First-principles data

According to r²SCAN, CuMgSnS4 [Imma] has a states at the Fermi level per eV per atom of its element (Cu 3d) of 1.18, a states at the Fermi level per eV per atom of its element (Sn 5s) of 0.007, a states at the Fermi level per eV per atom of its element (Sn 5p) of 0.027 and a states at the Fermi level per eV per atom of its element (S 3p) of 0.74.
According to r²SCAN, La3Cu4Zn2 [C2/m] has a states at the Fermi level per eV per atom of its element (La 5d) of 1.12, a states at the Fermi level per eV per atom of its element (La 4f) of 0.13, a states at the Fermi level per eV per atom of its element (Cu 3d) of 0.068 and a states at the Fermi level per eV per atom of its element (Zn 3d) of 0.008.
At the r²SCAN level, Ba2Pt7In12 [P-6, #174] shows a states at the Fermi level per eV per atom of its element (Ba 5d) of 0.34, a states at the Fermi level per eV per atom of its element (Pt 5d) of 0.20, a states at the Fermi level per eV per atom of its element (In 5s) of 0.052 and a states at the Fermi level per eV per atom of its element (In 5p) of 0.33.
According to r2SCAN+rVV10, KSn2I6 [C2/m] has a states at the Fermi level per eV per atom of its element (Sn 5s) of 0.16, a states at the Fermi level per eV per atom of its element (Sn 5p) of 0.078 and a states at the Fermi level per eV per atom of its element (I 5p) of 0.11.